hydroxylated monoclinic HfO2(-111), with 2.3 terminal OH and 2.3 bridging OH per nm², reaction [C6H6N]* + Hf(NMe2)4 → NMe2* + [C6H6N]Hf(NMe2)3 (Hf(NMe2)4 = tetrakis(dimethylamido)hafnium) at a full inhibitor layer of aniline (bound by aniline + OH* → C6H6N* + H2O; 4.6 per nm²), 1.31 nm² cell by rev-vdW-DF2//r2SCAN+rVV10 (remark: not checked against measurements; from a constrained structure, not a true saddle) => transition-state energy (relative to the separated reactants) 7.34 eV, activation barrier (from the adsorbed state) 7.89 eV